Relaxed structures from a DFT study of Mo on Ti's site in TiO2 (P42/mnm)

They can include metastable forms, forms that only their symmetry keeps from distorting, and reference structures, such as a clean host or a free molecule. Many lattices were held, and may come from another functional. Learned potentials proposed many of the starting structures, and made any amorphous part.

A supercell with the defect (1 Mo, 96 O and 47 Ti atoms, charge +2), relaxed in r2SCAN:
144
Lattice="0 9.1924 8.8595 9.1924 0 -8.8595 0 9.1924 -8.8595" pbc="T T T"
O 7.8 7.797 -14.759
O 8.283 5.5 -13.286
O 8.298 10.095 -13.29
Ti 6.886 11.48 -13.288
Ti 6.871 6.901 -13.244
Ti 9.188 4.604 -11.802
O 7.787 7.799 -11.814
Ti 4.587 9.214 -11.81
O 5.992 10.594 -11.811
O 7.799 12.4 -11.808
O 8.287 5.499 -10.336
Ti 6.884 6.915 -10.336
O 5.49 8.299 -10.336
O 3.676 10.09 -10.336
O 8.301 10.097 -10.336
Ti 6.908 11.52 -10.336
O 5.483 12.886 -10.336
O 8.264 14.7 -10.336
O 7.79 3.197 -8.854
Ti 9.187 4.601 -8.868
O 5.993 6.003 -8.86
O 3.194 7.794 -8.853
O 7.787 7.798 -8.858
Ti 4.59 9.214 -8.864
O 5.993 10.594 -8.861
O 7.799 12.401 -8.864
O 1.387 10.587 -8.847
O 8.284 0.886 -7.383
Ti 6.883 2.285 -7.383
O 5.496 3.703 -7.378
O 3.701 5.495 -7.377
O 8.282 5.499 -7.387
Ti 2.293 6.887 -7.381
Ti 6.872 6.9 -7.428
O 0.882 8.284 -7.388
O 5.494 8.29 -7.384
O 3.694 10.093 -7.38
O 8.298 10.095 -7.382
Ti 6.888 11.482 -7.384
O 5.495 12.9 -7.397
O 8.297 14.696 -7.402
Ti 2.285 11.505 -7.343
Ti 6.954 16.129 -7.299
O 5.989 1.399 -5.9
O 3.203 3.195 -5.903
O 7.79 3.201 -5.904
Ti 4.619 4.612 -5.905
Ti 9.15 4.605 -5.932
O 1.394 5.992 -5.904
O 6.009 6.005 -5.886
O 3.196 7.794 -5.906
O 7.8 7.796 -5.911
Ti 0.034 9.22 -5.897
Ti 4.588 9.176 -5.922
O 1.408 10.591 -5.902
O 5.989 10.593 -5.913
O 3.203 12.387 -5.909
O 7.791 12.394 -5.908
Ti 4.62 13.806 -5.908
Ti 9.153 13.801 -5.88
O 6.009 15.198 -5.926
Ti 6.952 6.934 -4.514
O 5.495 3.707 -4.415
O 3.7 5.491 -4.421
O 8.296 5.502 -4.41
Ti 2.286 6.882 -4.428
O 0.896 8.295 -4.429
O 5.516 8.284 -4.423
O 3.707 10.085 -4.428
O 8.284 10.079 -4.431
Ti 2.361 11.482 -4.414
Ti 6.884 11.482 -4.429
O 0.909 12.883 -4.445
O 5.496 12.897 -4.434
O 3.701 14.688 -4.437
O 5.492 17.483 -4.428
Ti 4.498 4.506 -2.957
O 1.395 5.993 -2.951
O 3.205 7.79 -2.955
Ti 4.616 9.178 -2.962
O 1.41 10.591 -2.961
O 5.992 10.587 -2.95
O 7.79 12.391 -2.959
Ti 0.083 13.723 -3.007
O 5.992 15.195 -2.953
O 3.193 16.987 -2.959
O 3.173 3.181 -2.944
O 5.998 6.002 -2.893
O 7.782 7.784 -2.89
Ti 0.001 9.199 -2.949
O 3.203 12.386 -2.95
Ti 4.587 13.786 -2.949
O 1.395 15.179 -2.944
Ti 2.224 2.241 -1.477
O 0.886 3.684 -1.476
O 3.693 5.487 -1.476
Mo 6.893 6.763 -1.476
Ti 2.314 6.907 -1.476
O 0.9 8.298 -1.477
O 5.509 8.264 -1.476
O 3.705 10.077 -1.477
O 8.295 10.095 -1.477
Ti 2.307 11.433 -1.477
Ti 6.904 11.503 -1.476
O 0.902 12.883 -1.476
O 5.497 12.898 -1.477
O 3.703 14.69 -1.476
Ti 2.308 16.109 -1.476
O 0.901 17.494 -1.477
O 5.999 6.003 -0.059
O 7.782 7.784 -0.062
Ti 0.008 0.015 0.003
O 3.173 3.181 -0.009
Ti 4.499 4.504 0.003
O 1.395 5.993 -0.003
O 3.203 7.79 0.002
Ti 0.003 9.198 -0.004
Ti 4.614 9.178 0.008
O 1.41 10.591 0.006
O 5.992 10.587 -0.004
O 3.202 12.385 -0.004
Ti 4.588 13.785 -0.003
O 1.395 15.18 -0.009
Ti 0.084 13.725 0.055
O 0.895 3.698 1.479
O 3.699 5.491 1.467
Ti 2.285 6.879 1.475
O 0.896 8.294 1.476
O 5.514 8.284 1.469
O 3.706 10.085 1.474
Ti 2.36 11.482 1.46
O 0.909 12.884 1.492
Ti 0.033 9.22 2.944
O 1.407 10.592 2.949
O 1.393 5.992 2.952
O 3.194 7.794 2.952
Ti 4.585 9.174 2.968
Ti 2.291 6.885 4.428
O 0.882 8.285 4.435
O 3.693 10.093 4.426
Ti 2.283 11.505 4.391
O 0.894 12.891 4.428
Ti 0.007 9.207 5.902
O 1.386 10.588 5.894
